Computed values

With PET-OMAD-S+D3(BJ) (machine-learned potential), we obtain for CuAu-ordered Ga₂PAs an elastic stiffness constant C44 of 52.84 GPa, a Voigt-Reuss-Hill Poisson ratio ν_VRH of 0.276, a Vickers hardness (empirical model) of 6.004 GPa, a longitudinal sound speed in the polycrystalline material of 5.112 km s⁻¹, an isotropic aggregate V_S of 2.845 km s⁻¹ and a θ_D^el of 343.4 K.